First-principles data

Within r2SCAN, Na5Zr2F13 [C2/m] is found to have an rms displacement of Na along the a axis at 298 K of 0.125 Å, a root-mean-square displacement of sodium atoms along b at 298 K of 0.121 Å, a square root of the c-axis mean-square displacement (MSD) of Na at 298 K of 0.133 Å, an rms displacement of Zr along the a axis at 298 K of 0.086 Å, a root-mean-square displacement of zirconium atoms along b at 298 K of 0.094 Å and a square root of the c-axis mean-square displacement (MSD) of Zr at 298 K of 0.080 Å.
Within r2SCAN, Zn2SnSiAs4 [I-42m] is found to have a square root of the c-axis mean-square displacement (MSD) of Zn at 298 K of 0.106 Å, a root mean square atomic displacement (Zn, ⊥ c, 298 K) of 0.105 Å, a square root of the c-axis mean-square displacement (MSD) of Sn at 298 K of 0.097 Å, a root mean square atomic displacement (Sn, ⊥ c, 298 K) of 0.090 Å, a square root of the c-axis mean-square displacement (MSD) of Si at 298 K of 0.086 Å and a root mean square atomic displacement (Si, ⊥ c, 298 K) of 0.086 Å.
Within r2SCAN+U, Ba3NiIr2O9 [P6_3/mmc] is found to have a square root of the c-axis mean-square displacement (MSD) of Ba at 298 K of 0.092 Å, a root mean square atomic displacement (Ba, ⊥ c, 298 K) of 0.084 Å, a square root of the c-axis mean-square displacement (MSD) of Ni at 298 K of 0.072 Å, a root mean square atomic displacement (Ni, ⊥ c, 298 K) of 0.070 Å, a square root of the c-axis mean-square displacement (MSD) of Ir at 298 K of 0.063 Å and a root mean square atomic displacement (Ir, ⊥ c, 298 K) of 0.061 Å.
SrCaGa4O8 [Imm2] was studied in r2SCAN, where its rms displacement of Ga along the a axis at 298 K equals 0.085 Å, its root-mean-square displacement of gallium atoms along b at 298 K equals 0.074 Å, its square root of the c-axis mean-square displacement (MSD) of Ga at 298 K equals 0.076 Å, its rms displacement of O along the a axis at 298 K equals 0.115 Å, its root-mean-square displacement of oxygen atoms along b at 298 K equals 0.113 Å and its square root of the c-axis mean-square displacement (MSD) of O at 298 K equals 0.101 Å.
Within r2SCAN, YScS3 [Pnma] is found to have an rms displacement of S along the a axis at 298 K of 0.098 Å, a root-mean-square displacement of sulfur atoms along b at 298 K of 0.082 Å and a square root of the c-axis mean-square displacement (MSD) of S at 298 K of 0.086 Å.
Ca5GeSe6 [C2/m] was studied in r2SCAN+rVV10, where its rms displacement of Se along the a axis at 298 K equals 0.095 Å, its root-mean-square displacement of selenium atoms along b at 298 K equals 0.095 Å and its square root of the c-axis mean-square displacement (MSD) of Se at 298 K equals 0.095 Å.
LaFeN2 [P3_121] was studied in r2SCAN, where its square root of the c-axis mean-square displacement (MSD) of La at 298 K equals 0.071 Å, its root mean square atomic displacement (La, ⊥ c, 298 K) equals 0.075 Å, its square root of the c-axis mean-square displacement (MSD) of Fe at 298 K equals 0.063 Å, its root mean square atomic displacement (Fe, ⊥ c, 298 K) equals 0.065 Å, its square root of the c-axis mean-square displacement (MSD) of N at 298 K equals 0.083 Å and its root mean square atomic displacement (N, ⊥ c, 298 K) equals 0.088 Å.
Within r2SCAN, Sn2OF5 [C2/m] is found to have an rms displacement of Sn along the a axis at 298 K of 0.090 Å, a root-mean-square displacement of tin atoms along b at 298 K of 0.084 Å, a square root of the c-axis mean-square displacement (MSD) of Sn at 298 K of 0.095 Å, an rms displacement of O along the a axis at 298 K of 0.104 Å, a root-mean-square displacement of oxygen atoms along b at 298 K of 0.069 Å and a square root of the c-axis mean-square displacement (MSD) of O at 298 K of 0.096 Å.